First-principles data

[DFT (r2SCAN)] c-Si, Si_i defect, net magnetization 1 μB (q = +1), 0 μB (q = 0), metastable geometry for q = +1 (remark: one charge is never the lowest (negative U)): ΔQ (+1/0) = 8.68 amu^½ Å, peak atomic displacement for the +1/0 charge-state pair = 1.29 angstrom
[LAK on r²SCAN geometries] a-InGaZnO (In:Ga:Zn = 3:1:2), In atom (bonded to 5 O; 3.23 Å from the defect) at an O vacancy (charge 0; the missing O was bonded to 1 In and 2 Zn; nearest metals Zn at 1.7 Å, Zn at 1.8 Å, In at 1.8 Å, In at 3.2 Å and Ga at 3.5 Å) (remark: such values missed their lab check, which had only other elements; a learned potential made the glass): C_Q(¹¹⁵In) = -196 MHz
[RPBE//rev-vdW-DF2] HCN adsorbed on Rh(100) (remark: the same calculation in rev-vdW-DF2 missed its lab check on binding energies): harmonic free energy of adsorption at 10 Pa and 200 °C = -0.15 eV, harmonic free energy of adsorption at 10 Pa and 300 °C = 0.10 eV, harmonic free energy of adsorption at 10 Pa and 400 °C = 0.36 eV
[r²SCAN+rVV10] ZnEt2 adsorbed on fluorinated monoclinic ZrO2(001), with 7.5 bridging F per nm², adsorbed without dissociation, 0.93/nm² (remark: not checked against measurements): binding energy to the surface (negative if bound) = -1.22 eV
[r²SCAN+rVV10] clean bixbyite In2O3(111) surface, etch step *InCl2 + HCl(g) → *InCl2-Cl + H (on 1 O) (HCl splitting its H-Cl bond; once the site has reacted with 2 HCl), in-plane cell area of 1.78 nm² (remark: the reference surface relaxed to a lower form): vacuum-referenced highest occupied eigenvalue of the slab prior to the step = -6.68 eV, lowest unoccupied level of the slab relative to the vacuum level before reaction = -5.35 eV, transition-state shift in the cell's outward dipole moment, referenced to the surface before the step = -0.41 e Å
[r²SCAN on r²SCAN+rVV10 geometries] clean Ru(0001) surface, surface Ru atom (bonded to 9 Ru, and to N of the adsorbate; 0.1 Å above the adsorbate-free surface's top heavy atom; one of 4 alike) beside intact adsorbed Mo(NtBu)2(NMe2)2, surface concentration Γ = 0.63 nm⁻² (remark: partly dissociated, with a bond stretched by over 18%): atoms-in-molecules (AIM) charge on Ru in the ground state = 0.14 e, final-state Bader charge of Ru, including the core-hole charge = -0.15 e, difference between the highest and lowest initial-state Ru 3d5/2 shifts of like atoms = 0.10 eV
[DFT-PBEsol] anatase TiO2 co-doped with 1 Zn substituting for Ti and 2 interstitial H per 16 formula units, most stable ordering identified (P1), optimized at zero stress, undistorted anatase axes labeled so that a ≤ b, single-domain state at 0 K and fixed strain (remark: the same calculation in r2SCAN+rVV10 missed its lab check): mean static dielectric constant ε_0 = 50.6, static relative permittivity along the a axis = 60.4, static permittivity ε_b = 64.3, c-axis static κ = 27.0
[DFT (LDA)] antiparallel bilayer of GaSe-type AlSe on PtSe2 in AbC AccA stacking, sites labeled bottom to top, uppercase for anions and lowercase for cations, strained to the same lattice parameter (remark: not checked against measurements): energy of the valence band top measured from the vacuum level above = -5.326 eV, CB edge position vs. top vacuum level = -4.175 eV
[PW6B95-D3(BJ)//ωB97X-D3(BJ)] ligand redistribution SiH3OCH3(g) + BH3(g) → SiH4(g) + BH2OCH3(g) (remark: not checked against measurements): enthalpy change from reactants to products at 298 K = -77.4 kJ/mol
[optB86b-vdW on r²SCAN geometries] VN (space group P-6m2), Mn on V's site (remark: not checked against measurements): Mn impurity formation energy, referenced to bulk Mn and bulk V = 1.96 eV
[HSE06 on r²SCAN geometries] a-InGaZnO (In:Ga:Zn = 2:3:1), O atom (bonded to 1 In and 2 Ga; 2.99 Å from the defect) at an O vacancy holding one H (charge +1; as H on metal; the missing O was bonded to 1 In and 2 Ga; nearest metals Ga at 1.6 Å, In at 2.5 Å, Ga at 2.8 Å, Ga at 2.8 Å and In at 3.2 Å) (remark: such values missed their lab check; a learned potential made the glass; includes a lasting rearrangement of the glass): ¹⁷O quadrupole coupling C_Q (eQV_zz/h) = 4.93 MHz
[r²SCAN-D4//ωB97X-D3(BJ)] pre-reaction complex of the gas-phase protolysis In(OH)2F + H2O → In(OH)3 + HF, spin-zero state (remark: not checked against measurements): H − H(separated reactants) at 298 K = -77.3 kJ/mol
[HSE06-D3(BJ)//r²SCAN+rVV10] (10-10) α-quartz SiO2 bearing 7.6 vicinal OH groups per nm², etch step (*O)2SiF2 + HF(g) → (*O)SiF3 + *OH (HF breaking the Si-O back bond; once the site has reacted with 1 HF), in-plane cell area of 1.31 nm² (remark: r2SCAN+rVV10 missed its lab check on barriers): energy barrier from the adsorbed reactants to the transition state = 1.65 eV, E(TS) − E(separated reactants) = 0.95 eV, reverse barrier height = 1.17 eV
[DD-RSH-CAM] α-TeO2, P_O defect (remark: an unsure finite-size correction; the host's gap may be too wide; this method missed its lab check): (+5/+3) transition level above the valence band = 2.25 eV, (+5/+3) transition level below the conduction band = 2.72 eV
[HSE06 on r²SCAN geometries] amorphous In-Ga-Zn oxide (In:Ga:Zn = 1:3:6), metal atom (of those within 4 Å) whose 1s level changes most at interstitial H (charge +1) (remark: such values missed their lab check; a learned potential made the glass; some sites include a lasting rearrangement of the glass): mean abs(C_Q) of ⁷¹Ga for 6 sites with Ga as that atom = 17.5 MHz, minimum absolute ⁷¹Ga quadrupolar coupling constant C_Q among 6 sites where that atom is Ga = 10.0 MHz, maximum absolute ⁷¹Ga quadrupolar coupling constant C_Q among 6 sites where that atom is Ga = 30.8 MHz, 1σ spread of the ⁷¹Ga NQCC (C_Q, absolute value) across 6 Ga-occupied sites = 7.6 MHz
[hybrid DFT (HSE06)] MgO (space group Fm-3m), Rh on Mg's site, charge +2, spin 1/2, about D4h symmetry, nucleus: Rh with 6 O at 1.99 to 2.04 Å, part of the defect and with the most spin (remark: transition-metal guests' couplings missed their lab check; the orbital term is left out, and may be large): smallest-magnitude eigenvalue of the ¹⁰³Rh hyperfine tensor A = 18.2 MHz, intermediate-magnitude principal value of the ¹⁰³Rh hyperfine tensor = 18.2 MHz, ¹⁰³Rh principal hyperfine coupling of largest magnitude = 93.6 MHz, core-polarisation contribution to the isotropic ¹⁰³Rh hyperfine constant = 14.8 MHz